Compound	System	Theory	Remark	⁷¹Ga NMR quadrupolar coupling parameter C_Q [MHz]
InGaZnO4 in the amorphous state	Ga atom (bonded to 4 O; 2.25 Å from the defect) at interstitial H (charge -1; as a hydroxyl; nearest metals Ga at 2.2 Å, Ga at 2.5 Å, Ga at 2.7 Å, Zn at 2.8 Å and In at 3.0 Å)	LAK on r2SCAN geometries	such values missed their lab check; a learned potential made the glass; metals trap two of the electrons, and in HSE06 such forms are almost never as stable as charge +1; includes a lasting rearrangement of the glass	13.9